Within r2SCAN+SOC, the neutral hafnium vacancy (V_{Hf}) in ordered HfTa0.5Nb1.5C3 in P-3m1 (36-atom supercell) is found to have a density of states within about 0.4 eV of the Fermi level of 0.256 states/eV per atom.
Within rev-vdW-DF2, a gold-for-iridium substitution (Au_{Ir}) (next to 6 Ir, 2 Ru and 5 Si) in Ir3RuSi2 in Pmc2_1 (sublattice concentration 1/12) is found to have a density of states within about 0.4 eV of the Fermi level of 0.506 states/eV per atom.
Within optB88-vdW, AuYSi in Pnma is found to have a density of states within about 0.4 eV of the Fermi level of 0.395 states/eV per atom.
Within r2SCAN+SOC, Sn2AuLa5 in Pbam is found to have a density of states within about 0.4 eV of the Fermi level of 0.876 states/eV per atom.
Within HSEsol, Al3Co in P6_3/mmc is found to have a density of states within about 0.4 eV of the Fermi level of 0.159 states/eV per atom.
The neutral oxygen vacancy (V_{O}) in Cd2OS in Cmc2_1 (32-atom supercell) was studied in GGA-PBEsol, where its density of states within about 0.4 eV of the Fermi level equals 0.011 states/eV per atom.
Within LDA, a lead-for-magnesium substitution (Pb_{Mg}) (14-fold site) in La4Mg3Ge in P4/mmm (sublattice concentration 1/12) is found to have a density of states within about 0.4 eV of the Fermi level of 0.993 states/eV per atom.
Within BEEF-vdW, In2Pt3 in P6_3/mmc (remark: doubtful) is found to have a density of states within about 0.4 eV of the Fermi level of 0.223 states/eV per atom.
Within GGA-PBEsol, a neutral gallium-on-silicon antisite defect (Ga_{Si}) in Ga3BaSi in I4mm (45-atom supercell) is found to have a density of states within about 0.4 eV of the Fermi level of 0.264 states/eV per atom.
An antimony-for-tin substitution (Sb_{Sn}) (site 2 of 3) in ordered Sn0.5Ge0.5 in P-1 (sublattice concentration 1/12) was studied in LDA, where its density of states within about 0.4 eV of the Fermi level equals 0.177 states/eV per atom.
Within r2SCAN+rVV10, Hf substituting for Zr (15-fold site) in Zr2CoGe2 in C2/m (8.33% Hf) (remark: doubtful: the cells may differ in a second way, such as a distortion that only some of them made, so their differences needn't come from the stated change) is found to have a density of states within about 0.4 eV of the Fermi level of 0.613 states/eV per atom.
Au3Zr in Pmmn was studied in optB88-vdW, where its density of states within about 0.4 eV of the Fermi level equals 0.462 states/eV per atom.